First-principles data

compound  symmetry  system  theory  remark  result
cubic ordered Mg₀.₇₅Cd₀.₂₅Te  P4̄3m  bismuth atom occupying a cadmium lattice site, ordered phase of the alloy  DD-RSH-CAM  -  no-phonon line energy for hole trapping by the defect in charge state 0 2.14 eV; Franck-Condon shift dFC for capture of a hole by a center of charge 0 0.86 eV; mean energy of the phonons coupled to hole capture by a centre of charge 0 13 meV; S (Huang–Rhys, lower bound) for h⁺ capture at q = 0 64.5; classical energy barrier for hole capture by multiphonon emission at charge 0 0.47 eV; emission maximum assuming radiative hole capture by a center of charge 0 1.27 eV
monoclinic ordered Sc₀.₁₂₅Al₀.₈₇₅N  Cm  niobium atom occupying a scandium lattice site, ordered phase of the alloy  r2SCAN with HSE06 band edges  -  no-phonon line energy for hole trapping by the defect in charge state +1 3.18 eV; Franck-Condon shift dFC for capture of a hole by a center of charge +1 0.75 eV; mean energy of the phonons coupled to hole capture by a centre of charge +1 84 meV; S (Huang–Rhys, lower bound) for h⁺ capture at q = +1 8.9; classical energy barrier for hole capture by multiphonon emission at charge +1 1.97 eV; PL band width W(300 K) for hole capture by the +1 state 0.62 eV
cubic ordered In₀.₂₅Al₀.₇₅P  P4̄3m  antimony atom occupying an indium lattice site, ordered phase of the alloy  r2SCAN with HSE06 band edges  -  zero-phonon line for electron capture in charge state +2 1.24 eV; Franck–Condon shift for electron capture at charge +2 0.28 eV; mean energy of the phonons coupled to electron capture by a center of charge +2 40 meV; lower limit on the Huang–Rhys factor for electron capture by a center of charge +2 6.9; classical nonradiative multiphonon (NMP) barrier for electron capture in charge state +2 0.83 eV; luminescence band width at 300 K for capture of an electron by the defect with charge +2 0.31 eV
Ga7AlAs8  F-43m  Ni on Ga's site, an ordered alloy, on the 4a site with 4 As neighbours at a mean 2.46 Å  r2SCAN with HSE06 band edges  this method missed its lab check on levels  zero-phonon line for electron capture in charge state 0 0.98 eV
anosovite-type tantalum(V) nitride  -  manganese atom occupying a tantalum lattice site, occupying 8f with 6 N neighbours at an average 2.09 Å  r2SCAN with HSE06 band edges  a lower state may be missing; this method missed its lab check on levels  no-phonon line energy for hole trapping by the defect in charge state -2 1.78 eV; Franck-Condon shift dFC for capture of a hole by a center of charge -2 0.58 eV; mean energy of the phonons coupled to hole capture by a centre of charge -2 60 meV; S (Huang–Rhys, lower bound) for h⁺ capture at q = -2 9.7; classical energy barrier for hole capture by multiphonon emission at charge -2 0.61 eV; PL band width W(300 K) for hole capture by the -2 state 0.49 eV
cubic ordered In₀.₂₅Al₀.₇₅As  P4̄3m  interstitial tungsten, ordered phase of the alloy  HSE06  a lower state may be missing; this method missed its lab check on levels  no-phonon line energy for hole trapping by the defect in charge state 0 1.13 eV; Franck-Condon shift dFC for capture of a hole by a center of charge 0 0.17 eV; mean energy of the phonons coupled to hole capture by a centre of charge 0 35 meV; S (Huang–Rhys, lower bound) for h⁺ capture at q = 0 4.8; classical energy barrier for hole capture by multiphonon emission at charge 0 1.40 eV; emission maximum assuming radiative hole capture by a center of charge 0 0.97 eV
α-molybdenum ditelluride  -  germanium atom occupying a molybdenum lattice site  DD-RSH-CAM  not converged with the cell's size  no-phonon line energy for hole trapping by the defect in charge state -1 0.60 eV; Franck-Condon shift dFC for capture of a hole by a center of charge -1 0.09 eV; emission maximum assuming radiative hole capture by a center of charge -1 0.51 eV; PL band width W(300 K) for hole capture by the -1 state 0.16 eV
zinc-blende GeSi  F-43m  Ta on Si's site  HSE06  -  no-phonon line energy for hole trapping by the defect in charge state -1 0.67 eV; Franck-Condon shift dFC for capture of a hole by a center of charge -1 0.08 eV; mean energy of the phonons coupled to hole capture by a centre of charge -1 31 meV; S (Huang–Rhys, lower bound) for h⁺ capture at q = -1 2.7; classical energy barrier for hole capture by multiphonon emission at charge -1 1.05 eV; emission maximum assuming radiative hole capture by a center of charge -1 0.59 eV